Calculated properties

With WC, we obtain for the (001) face of monoclinic Mo4W2TaTi2 in C2/m (20.1 Å thick film) (remark: doubtful: it includes the strain energy of another functional's geometry) an E_surf of 2.89 J/m2.

With r²SCAN, we obtain for the (110) surface of SrSbS2I in P21/m (16.8 Å film) (remark: doubtful: the cells may differ in a second way, such as a distortion that only some of them made, so their differences needn't come from the stated change) an E_surf of 0.15 J/m2.